First-principles data

the product complex of the gas-phase reaction Si(CH3)3(OCH3) + Si(O)(OSiH3)3 → Si(CH2)(CH3)2(OCH3) + Si(OH)(OSiH3)3, doublet; second reactant: a molecular model of a non-bridging oxygen, which is an Si-O radical; surface modeled: silica by ωB97X-D3(BJ) => entropy at 298 K and 1 bar relative to the separated reactants -204.2 J/(mol K), total Hirshfeld charge on the first reactant's atoms 0.28 e, net spin population on the first reactant's atoms 0.97
reactant complex of the gas-phase abstraction Al(CH3CH(CH3)O)(CH3)2 + CH3 → Al(CH3CH(CH2)O)(CH3)2 + CH4, doublet by ωB97X-D3(BJ) => entropy at 298 K and 1 bar relative to the separated reactants -132.9 J/(mol K), Al-C distance (additional bond between the two reactants) 2.47 Å, Al-C Mayer bond order (additional bond between the two reactants) 0.37, total Hirshfeld charge on the first reactant's atoms -0.16 e, net spin population on the first reactant's atoms 0.19
product complex of the gas-phase reaction Hf(CH3O)(MeCp)2(CH3) + Si(NH2)4 → Hf(MeCp)2(CH3)(NH2) + Si(NH2)3(OCH3), singlet; second reactant: a molecular model of an amino group; surface modeled: silicon nitride by ωB97X-D3(BJ) => entropy at 298 K and 1 bar relative to the separated reactants -170.8 J/(mol K), total Hirshfeld charge on the first reactant's atoms 0.03 e
reactant complex (RC) for the ligand-exchange reaction Al(CH$_3$)$_2$Cl + AlI$_3$ → Al(CH$_3$)ClI + Al(CH$_3$)I$_2$ in the gas phase, singlet by ωB97X-D3(BJ) => entropy at 298 K and 1 bar relative to the separated reactants -174.3 J/(mol K), Cl-Al distance (additional bond between the two reactants) 2.24 Å, Cl-Al Mayer bond order (additional bond between the two reactants) 0.74, total Hirshfeld charge on the first reactant's atoms 0.03 e
pre-reaction complex of the gas-phase oxidative addition Co(CO)$_3$ + HI → CoHI(CO)$_3$, doublet by ωB97X-D3(BJ) => entropy at 298 K and 1 bar relative to the separated reactants -117.4 J/(mol K), total Hirshfeld charge on the first reactant's atoms -0.21 e, net spin population on the first reactant's atoms 0.97
MoHI$_3$···Al(CH$_3$)$_2$I product complex formed by gas-phase ligand exchange between MoI$_4$ and AlH(CH$_3$)$_2$, triplet by ωB97X-D3(BJ) => entropy at 298 K and 1 bar relative to the separated reactants -162.3 J/(mol K), I-Al distance (additional bond between the two reactants) 2.68 Å, I-Al Mayer bond order (additional bond between the two reactants) 0.51, total Hirshfeld charge on the first reactant's atoms 0.07 e, net spin population on the first reactant's atoms 1.98
reactant complex of the gas-phase reaction Al(CH3CH(CH3)O)(CH3)2 + Si(NH2)4 → Al(NHSi(NH2)3)(CH3CH(CH3)O)(CH3) + CH4, singlet; second reactant: a molecular model of an amino group; surface modeled: silicon nitride by ωB97X-D3(BJ) => entropy at 298 K and 1 bar relative to the separated reactants -203.0 J/(mol K), total Hirshfeld charge on the first reactant's atoms -0.26 e
ZnH(C$_2$H$_5$)···BH$_2$CH$_2$CH$_3$ product complex formed by gas-phase ligand exchange between Zn(C$_2$H$_5$)$_2$ and BH$_3$, singlet by ωB97X-D3(BJ) => entropy at 298 K and 1 bar relative to the separated reactants -153.5 J/(mol K), Zn-B distance (additional bond between the two reactants) 2.14 Å, Zn-B Mayer bond order (additional bond between the two reactants) 0.29, Zn-H distance (additional bond between the two reactants) 1.78 Å, Zn-H Mayer bond order (additional bond between the two reactants) 0.36, total Hirshfeld charge on the first reactant's atoms 0.25 e
pre-reaction complex of the gas-phase insertion In(CH$_3$)$_3$ + SiH$_2$ → In(SiH$_2$CH$_3$)(CH$_3$)$_2$, singlet by ωB97X-D3(BJ) => entropy at 298 K and 1 bar relative to the separated reactants -128.1 J/(mol K), total Hirshfeld charge on the first reactant's atoms 0.20 e
the reactant complex of the gas-phase silylation Cu(Me-amd) + Si2H6 → Cu(SiH3) + SiH3N(C(CH3)(NCH3))(CH3), singlet; Me-amd: N,N'-dimethylacetamidinate by ωB97X-D3(BJ) => entropy at 298 K and 1 bar relative to the separated reactants -156.1 J/(mol K), Cu-Si distance (additional bond between the two reactants) 2.25 Å, Cu-Si Mayer bond order (additional bond between the two reactants) 0.67, total Hirshfeld charge on the first reactant's atoms 0.11 e
intermediate of the gas-phase ligand exchange Cu(acac)2 + AlH(CH3)2 → CuH(acac) + Al(acac)(CH3)2, doublet, with both the old and the new bonds; acac: acetylacetonate by ωB97X-D3(BJ) => entropy at 298 K and 1 bar relative to the separated reactants -168.2 J/(mol K), Cu-Al distance (additional bond between the two reactants) 2.68 Å, Cu-Al Mayer bond order (additional bond between the two reactants) 0.24, total Hirshfeld charge on the first reactant's atoms 0.17 e, net spin population on the first reactant's atoms 0.88
reactant complex (RC) of the oxidative addition Mo(CO)5(g) + Si2H6(g) → Mo(SiH3)2(CO)5(g), singlet by ωB97X-D3(BJ) => entropy at 298 K and 1 bar relative to the separated reactants -151.3 J/(mol K), Mo-H distance (additional bond between the two reactants) 1.84 Å, Mo-H Mayer bond order (additional bond between the two reactants) 0.34, total Hirshfeld charge on the first reactant's atoms 0.02 e
reactant complex of the gas-phase oxygen transfer PtCl2(CO) + N2O → PtOCl2(CO) + N2, singlet by ωB97X-D3(BJ) => entropy at 298 K and 1 bar relative to the separated reactants -144.8 J/(mol K), total Hirshfeld charge on the first reactant's atoms -0.18 e
prereaction complex for WCl$_5$(g) + Si(CH$_3$)(OSiH$_3$)$_3$(g) → W(CH$_3$)Cl$_4$(g) + SiCl(OSiH$_3$)$_3$(g), doublet; second reactant: a molecular model of a methyl; surface modeled: a low-k organosilicate by ωB97X-D3(BJ) => entropy at 298 K and 1 bar relative to the separated reactants -201.1 J/(mol K), W-O distance (additional bond between the two reactants) 2.23 Å, W-O Mayer bond order (additional bond between the two reactants) 0.31, total Hirshfeld charge on the first reactant's atoms -0.04 e, net spin population on the first reactant's atoms 0.97
ligand-exchange intermediate for HfF$_4$(g) + Al(C$_2$H$_5$)$_3$(g) → Hf(C$_2$H$_5$)F$_3$(g) + Al(C$_2$H$_5$)$_2$F(g), singlet, with both the old and the new bonds by ωB97X-D3(BJ) => entropy at 298 K and 1 bar relative to the separated reactants -186.7 J/(mol K), Hf-Al distance (additional bond between the two reactants) 2.69 Å, Hf-Al Mayer bond order (additional bond between the two reactants) 0.16, Hf-C distance (additional bond between the two reactants) 2.60 Å, Hf-C Mayer bond order (additional bond between the two reactants) 0.34, total Hirshfeld charge on the first reactant's atoms -0.22 e
the reactant complex of the gas-phase protolysis MoH2Cp2 + CH3OH → MoH(CH3O)Cp2 + H2, singlet by ωB97X-D3(BJ) => entropy at 298 K and 1 bar relative to the separated reactants -136.4 J/(mol K), total Hirshfeld charge on the first reactant's atoms 0.08 e